Simulation summary

α-cristobalite SiO2(101) surface with 4.9 single silanol groups per nm², band of the O-H stretch of weakly hydrogen-bonded OH bonded to Si (the higher in wavenumber of 2 such; one mode per cell) at the reacting site after the step O-Ru(C5H5)* + H2O + H2O → O-Ru(OH)* + CpH + H2O (earlier: RuCp2 binds at O-H and loses Cp as CpH), in-plane cell area of 1.6 nm² by r2SCAN+rVV10 (remark: such values missed their lab check in r2SCAN+rVV10; the product may have lower forms; rough for a hydrogen-bonded group) → fundamental frequency in the Morse oscillator model 3566 cm^-1